Computed values

| Crystal | Symmetry | System | Method | Remark | Result |
|---|---|---|---|---|---|
| bcc W(110) with one adsorbed W atom per cell | - | surface area per cell: 114 Å² | PBEsol + Boltzmann transport | the same calculation in r2SCAN missed its lab check | diffuseness 1 - p of electron scattering (share of drift momentum lost, 0 if specular) 0.371; added resistivity times thickness per surface of a thick film (averaged over current directions) 4.98 μΩ cm nm; added resistivity times thickness per surface of a thick film (current along [001]) 5.97 μΩ cm nm; added resistivity times thickness per surface of a thick film (current along [1-10]) 3.99 μΩ cm nm; diffuse-scattering cross-section per defect 35.4 Å²; rise in resistivity times thickness over the clean surface's, scaled to one defect per nm² 4.75 μΩ cm nm |
| germanium | - | N_Ge–H_i center, experimental lattice constants, q = 0 | r2SCAN | such values missed their lab check; one k-point can split like atoms by about 0.3 eV | initial-state Ge 2p binding-energy shift from the perfect crystal (mean over 3 atoms 2.2 Å from the defect's centre) 0.72 eV; initial-state Ge 2p binding-energy shift from the perfect crystal (one atom 2.6 Å from the defect's centre) -0.82 eV; initial-state Ge 2p binding-energy shift from the perfect crystal (mean over 2 atoms 3.9 Å from the defect's centre, the lower in value of 2 sorts there) 0.00 eV; initial-state Ge 2p binding-energy shift from the perfect crystal (mean over 4 atoms 3.9 Å from the defect's centre, the higher in value of 2 sorts there) 0.16 eV; initial-state Ge 2p binding-energy shift from the perfect crystal (one atom 4.0 Å from the defect's centre) 0.00 eV; initial-state Ge 2p binding-energy shift from the perfect crystal (mean over 3 atoms 4.1 Å from the defect's centre) -0.25 eV |
| adsorbate-free W(110) against non-crystalline Si3N4 with 4.3 NH2 and 4.3 NH per square nanometre | - | initial uptake of methoxo(methyl)bis(methylcyclopentadienyl)hafnium after the inhibitor acetylacetone (enol) (100 Pa; a layer with a one-molecule gap in each cell wherever it stays), partial pressure of the precursor: 10 Pa | transition-state theory on r²SCAN+rVV10 (no better than guessing on published processes) | this method missed its lab check on sticking probabilities; first steps on ideal surfaces, not a film's selectivity; one patch of a glass that a learned potential made; the limits are for a further step that takes 1 s or no time; the slab has a lower form; this approach missed its lab check on selectivity; uptake on W(110) may be too low | lower limit of log10 of the uptake rate on W(110) over that on Si3N4 (250 °C) -6.3; lower limit of log10 of the uptake rate on W(110) over that on Si3N4 (350 °C) -7.2; upper limit of log10 of the uptake rate on W(110) over that on Si3N4 (250 °C) 8.6; upper limit of log10 of the uptake rate on W(110) over that on Si3N4 (350 °C) 5.9 |
| (001) facet of θ-CuAl2, Al-terminated, with adsorbed CH3O | - | simulation cell of 1.46 nm² in the surface plane | optB88-vdW//rev-vdW-DF2 | not checked against measurements; the surface itself rearranges; at best metastable in rev-vdW-DF2 | mean formation energy per adsorbate (8.9 per nm², against CH4(g), H2O(g) and H2(g)) -0.46 eV |
| SiO2 (amorphous) on Ga2O3(010) (β phase) | - | model's 40 Si atoms bonded to four O in the amorphous SiO2 in a stack | PBEsol on HSE06 geometries | atoms' shifts narrowly missed their lab check; one small model of the interface; the frozen core made Si's shifts 12% too large in test molecules | mean initial-state Si 2p binding-energy shift (relative to the mean line inside the amorphous SiO2) 0.10 eV; lowest initial-state Si 2p binding-energy shift (relative to the mean line inside the amorphous SiO2) -0.77 eV; highest initial-state Si 2p binding-energy shift (relative to the mean line inside the amorphous SiO2) 1.09 eV |
| bare platinum(111) | - | reaction [C6H6N]H* + HfCl4 → [C6H6N]HfCl3* + HCl at a full inhibitor layer of aniline (bound by aniline → aniline*; 1.8 per nm²), 1.67 nm² surface unit cell, gas-phase pressure of 10 Pa | transition-state theory on rev-vdW-DF2//r²SCAN+rVV10 | not checked against measurements; no saddle was found; the products lie above the transition state; with estimated vibrations | log10 of the net rate per site in s⁻¹, ignoring competing reactions (150 °C) -7.4; log10 of the net rate per site in s⁻¹, ignoring competing reactions (250 °C) -5.4; log10 of the net rate per site in s⁻¹, ignoring competing reactions (350 °C) -4.2 |
| thermal ALD of CoAl on Al/Co-terminated CoAl(110) from Co(EtCp)2, then Al(CH3)2Cl, then H2 | - | doses: 10 Pa for 2 s then 100 Pa for 10 s then 100 Pa for 10 s, with 5 s purges | a mean-field microkinetic model on optB88-vdW//rev-vdW-DF2 (worse than guessing on published processes) | this model missed its lab check; the model has no sink for the precursor's carbon, so any that stays limits growth; no growth of CoAl, with solid C favoured; that may be false, as this functional puts deposition too far uphill | net Al growth per cycle (200 °C) 0.00 atoms/nm²; net Co growth per cycle (200 °C) 0.00 atoms/nm²; net Al growth per cycle (300 °C) 0.00 atoms/nm²; net Co growth per cycle (300 °C) 0.00 atoms/nm² |
| ZnInGaO4 | R3m | Pt on Zn's site, with the pure elements as reservoirs | HSE06 | a hybrid suits this metal reservoir poorly; not checked against measurements | formation energy with Fermi level in mid gap 3.84 eV; most stable charge with Fermi level in mid gap 1 e; formation energy with Fermi level at valence band top (charge +3) 0.80 eV; formation energy with Fermi level at valence band top (charge +2) 1.10 eV; formation energy with Fermi level at valence band top (charge +1) 2.33 eV; formation energy with Fermi level at valence band top (charge 0) 4.46 eV |
| two-atom system of uncharged Ne and Pt in free space | - | lowest-energy electronic solution found, vs. two non-interacting atoms | scalar-relativistic Hartree-Fock | not checked against measurements | interaction energy (0.25 Å apart) 7476.0 eV; interaction energy (0.3 Å apart) 4779.3 eV; interaction energy (0.35 Å apart) 3198.8 eV; interaction energy (0.4 Å apart) 2230.2 eV; interaction energy (0.45 Å apart) 1598.9 eV; interaction energy (0.5 Å apart) 1163.4 eV |
| intermediate of the gas-phase ligand exchange Ru(C2H5)Cp(CO)2 + AlCl3 → Ru(C2H5)Cl(CO)2 + AlCpCl2 | - | spin singlet, original and newly formed bonds coexisting | ωB97M-V//ωB97X-D3(BJ) | not checked against measurements | enthalpy at 298 K relative to the separated reactants -19.5 kJ/mol |
| the reaction SiHF* → SiH* + F* on Co/Si-terminated CoSi(100) | - | - | r²SCAN+rVV10//rev-vdW-DF2 | the same calculation in rev-vdW-DF2 missed its lab check; the slab's lower magnetic state isn't used | activation barrier from the adsorbed reactant 0.75 eV |
| decomposition of surface-bound CHCHCCHCHC to surface-bound CCHCHCCHC and hydrogen adatom on Co(0001) | - | - | r²SCAN+rVV10//rev-vdW-DF2 | the same calculation in rev-vdW-DF2 missed its lab check; its magnetic state may differ from rev-vdW-DF2's | activation barrier from the adsorbed reactant 0.76 eV |
| hydrogen-free a-SiOC containing 9 at.% carbon (Si42C10O64 cell) | - | reaction Si-C + H2 → Si-H + H-C of one molecule with one Si-C bond, at a representative 1.92 Å Si–C bond, with the attacked Si coordinated by 2 O and 2 C, and the leaving C by 4 Si at 100°, 110° and 113° to that bond | r²SCAN+rVV10 | this method missed its lab check on reaction energies; the glass is a bond-switching model | free energy of reaction (each gas at 1 bar, 25 °C) 1.75 eV; free energy of reaction (each gas at 1 bar, 400 °C) 2.26 eV; free energy of reaction (each gas at 1 bar, 900 °C) 2.96 eV |
| isolated Mo atom on suspended defect-free single-layer 2H-MoS2, strained 6% biaxially in tension | - | as adsorbed | r²SCAN+rVV10 | the spin state depends on the k-mesh | Hirshfeld moment of Mo 3.51 μB; net spin moment 6 μB |
| β-gallia | - | V_O–H_i center, O site with Ga coordination number 4 and average bond distance 2.01 Å, supercell moment 0 μB for charge +3, 1 μB for charge +2, metastable atomic arrangement for charge +2 | r2SCAN | one charge is never the lowest (negative U); the pair isn't bound at some charges; the host also self-traps holes; such values missed their lab check | emission width at 0 K (hole capture at charge +2) 0.44 eV |
| freestanding ZrO2 membrane with (110) faces and 6 cation layers, derived from the tetragonal P42/nmc polymorph | - | indices based on a 3.6 × 3.6 × 5.2 Å unit cell, -3% in-plane biaxial strain, no adsorbates | r²SCAN+rVV10 | not checked against measurements; it may have no barrier to the lower form; only metastable | mean bond length of O bound to 2 cations (at the surface) 2.02 Å; mean Bader charge of O bound to 2 cations (at the surface) -1.26 e; mean bond length of O bound to 4 cations (at the surface) 2.22 Å; mean Bader charge of O bound to 4 cations (at the surface) -1.33 e |